Computed values

Compound; Space group; Case; Theory; Remark; Result
AgLi₂Na₂Cl₃Br₂; Imm2; -; DFT (PBEsol); -; mean distance from Li to its 6 nearest neighbours 2.723 Å
gamma-TiAl; P4/mmm; -; PET-MAD-S 1.6 (machine-learned potential); -; volume 16.1 Å³/atom
Co2GeSi; P21; (100) surface, 4.5 Å film; DFT (PBE); -; "mean distance to the nearest neighbour 2.349 Å; distance between the film's outermost nuclei 3.140 Å; shortest distance between two atoms 2.300 Å"
MnRb₂S₂; Ibam; -; r2SCAN+rVV10; not the ground state; largest spin moment on one atom 4.218 μB
TaNbC; P3m1; (11-20) surface, 6.3 Å film; DFT (PBE); -; "mean distance to the nearest neighbour 2.117 Å; distance between the film's outermost nuclei 4.584 Å; shortest distance between two atoms 2.084 Å"
SnMgO₂; P2₁/m; (010) face, d_slab = 5.3 Å; HSE06@PBE; -; electron affinity 2.83 eV
Sn₄SSe₇; Pm; neutral S on the Sn site (S(Sn)) (site 3 of 4), 24 atoms per supercell, pure elements as reference; r2SCAN+rVV10; doubtful: it includes the strain energy of another functional's geometry; formation energy 2.78 eV
HfZrO4; Pmmn; (010) surface, 7.2 Å film; DFT (PBEsol); -; ionization potential 6.01 eV
AlBN₂; -; 2D sheet; LAK; doubtful: it includes the strain energy of another functional's geometry; energy of mixing from BN and AlN as such sheets 302.8 meV/atom
Pt2HgSe3; P-3m1; neutral Pt vacancy (6-fold site), 36-atom cell, from the pure elements; MACE-MPA-0 (machine-learned potential); -; formation energy 1.12 eV
GeSi₁₁; Cm; neutral Si self-interstitial (Siᵢ), 36-atom supercell; GFN1-xTB (tight binding); -; "computed widest gap near the Fermi level 0.336 eV; computed gap between filled and empty levels 0.000 eV"
NiPdGe; Pmn2₁; (100) face, d_slab = 3.9 Å; DFT (PBEsol); -; density of states within about 0.2 eV of the Fermi level 0.943 states/eV per atom